First-principles data

| formula | case | method | remark | result |
|---|---|---|---|---|
| the aqueous cleavage of the Ge-Si bond of GeH-Si at a corner of a ten-atom cage cut from silicon and capped with H, as on a (111) face, with Si elsewhere (a cluster model of SiGe) by OH⁻ | 3 further explicit waters, etchant at 1 mol/L, direct path with no adduct | LC-ωPBE-D3(BJ)/SMD//B3LYP-D4 | this method missed its lab check | TS1 Gibbs energy minus the sum of the isolated reactant Gibbs energies (Ge-O formation, Ge-Si scission, T = 25 °C) 127.3 kJ mol⁻¹ |
| low-quartz SiO2 (0001) surface capped with F at 9.7 atoms per nm² | etch step (*O)2SiF2 + HF(g) + H2O(g) → (*O)SiF3 + *OH + H2O(g) (HF breaking the Si-O back bond, with H2O as the proton's relay), 1.44 nm² surface cell | HSE06-D3(BJ)//r2SCAN+rVV10 with a ωB97M-V cluster correction | not checked against measurements; a better way to the gas may need less; a state may be no true minimum | desorption energy E_des of the volatile product 0.56 eV |
| transition state of the gas-phase protolysis MoO2(acac)2 + N2H4 → MoO2(NH2NH)(acac) + Hacac | singlet path; Hacac: acetylacetone (enol), acac: acetylacetonate | ωB97X-D3(BJ) | - | modulus of the imaginary frequency ω‡ 50 cm^-1; sum of Hirshfeld charges on the atoms of the first reactant -0.02 e |
| a-In–Ga–Zn–O with cation ratio In:Ga:Zn = 1:3:2 | Ga atom (neighbours O at 1.90, 1.95, 1.98 and 2.03 Å; H at 1.69 Å; nearest metal Zn at 2.82 Å; 1.69 Å from the defect) at an O vacancy with one H 3.9 Å away (charge -1; as H on metal; the missing O was bonded to 1 Ga and 3 Zn; the metals nearest to the vacant site are Ga at 1.6 Å, Zn at 1.6 Å, Ga at 2.0 Å, Ga at 3.2 Å and Ga at 3.3 Å) | LAK ΔSCF on r2SCAN geometries | not checked against measurements; a learned potential made the glass; it may ionize in a larger cell; metals trap two of the electrons, and in HSE06 such forms are almost never as stable as charge +1; without the cell's charged background, about 0.2 eV higher per unit of positive charge | Ga 2p core-level shift (CLS) from the mean Ga binding energy in the pristine film 0.03 eV |
| amorphous Ga-Zn oxide (Ga:Zn = 2:1) | Zn atom (bonded to 4 O at 1.87 to 2.04 Å), defect-free, quenched sample 6 | r2SCAN | such values missed their lab check; a learned potential made the glass | ⁶⁷Zn NMR quadrupolar coupling parameter C_Q -22.4 MHz; quadrupole asymmetry parameter η 0.58 |
| gallium phosphide GaP | tin dopant on a phosphorus site, charge 0, spin 1/2, about C1 symmetry, nucleus: Ga with 3 P at 2.33 to 2.34 Å and 1 Sn at 2.66 Å, 2.66 Å from the atom with the most spin | PBEsol on HSE06 geometries | - | Voronoi spin population of the atom 0.141 electrons |
| 4H-CSi | magnesium dopant on a silicon site complexed with a sulfur dopant on a carbon site, 4H polytype, charge +1, spin 1/2, on the quasi-cubic site of C and the quasi-cubic site of Si, about C1 symmetry, nucleus: Si with 4 C at 1.85 to 1.90 Å, 1.85 Å from the atom with the most spin | PBEsol on HSE06 geometries | - | Voronoi spin population of the atom 0.005 electrons |
| C11b WSi2 with Co substituted on Si sites at the (112)[1-10] symmetric tilt grain boundary | Γ = 1/0.82 atoms/nm² | PBEsol | not checked against measurements; the solute relaxes over 1 Å off that site | impurity segregation energy at the most favourable site with respect to a substitutional lattice site in bulk WSi2 (negative = exothermic) -1.31 eV |
| the aqueous cleavage of the Y-O bond of Y(OH)2(H2O)-OSi(OH)3 (a cluster model of a silicate of Y) by HF2⁻ | 3 further explicit waters, etchant at 1 mol/L, a path on which the metal first binds the new group | PBE0-D3(BJ)/SMD//B3LYP-D4 | this method missed its lab check; the metal has fewer neighbors than in many solids, so may react far more easily than its film; the metal may hold too few waters; ωB97M-V's barriers on metals are below measured ones; forms with a further bridge, which can be much lower, were left out | ΔG‡(25 °C, largest rise from reactants or any earlier minimum) 32.6 kJ mol⁻¹; lg(k/s⁻¹) per bond from Eyring theory at 25 °C and c(etchant) = 1 mol/L 7.1 |
| HfO2/SiO2/Si0.75Ge0.25(001) (channel strained to Si) | O atom (bonded to 2 Si at 1.61 to 1.64 Å with an angle of 141°; 4.1 Å from the defect's centre; 0.8 Å into the amorphous SiO2 from the Si0.75Ge0.25/SiO2 interface at the channel's lower face) at a Si dangling bond (backed by two Ge and one Si) with added Cl (charge 0; 0.1 Å into the Si0.75Ge0.25 from the Si0.75Ge0.25/SiO2 interface at the channel's lower face) in a stack | HSE06 ΔSCF | atoms' shifts narrowly missed their lab check; one small model of the interface; the alloy is an ordered stand-in | O 1s core-level shift relative to the mean binding energy inside the defect-free amorphous SiO2 on the channel's upper face -0.63 eV |
| rhombohedral perovskite AlLaO3 | calcium dopant on a lanthanum site complexed with the oxygen vacancy, lowest-energy configuration for each charge state | r2SCAN | rough, as the host's stress is far from linear; not checked against measurements | lowest principal value of the force dipole tensor at defect charge q = +1, Fermi level at the top of the valence band (positive when it dilates the crystal) -6.1 eV; middle eigenvalue of the elastic dipole tensor, charge state +1, E_F at the valence band maximum (positive for lattice expansion) -2.6 eV; highest principal component of the elastic dipole tensor, P_max (charge state +1, Fermi level at the valence band maximum, positive for expansion of the host) -2.1 eV |
| c-BN | carbon interstitial, q = -1, 1 unpaired spin, defect density 1e20 cm⁻³, RTA at 300 K without phonon-carrier scattering | PBEsol (partly with r2SCAN force constants) + T-matrix and Boltzmann transport | the same calculation in r2SCAN missed its lab check on dopants that give free carriers; the defect's scattering is probably a little low; leaves out scattering by the defect's spin or reorientation; from a small supercell, whose images affect the defect strongly | phonon frequency at 50% cumulative lattice thermal conductivity 6.4 THz; phonon MFP at 50% thermal conductivity accumulation 190 nm |